crystal & system & method & S-Si distance at the transition state (a bond that the reaction forms) [Å] & H-Si distance at the transition state (a bond that the reaction forms) [Å] & S-H distance at the transition state (a bond that the reaction breaks) [Å] & lower bound on the transition state's imaginary frequency [cm-1] \\
\hline
otherwise Cl-passivated Si(001)-2×1 surface & reaction H2S(g) → SH* + H* (dissociative adsorption) at the two atoms of one dimer (bare Si and bare Si), cell cross-section 2.36 nm² parallel to the surface & r2SCAN+rVV10 & 2.31 & 2.09 & 1.52 & 539 \\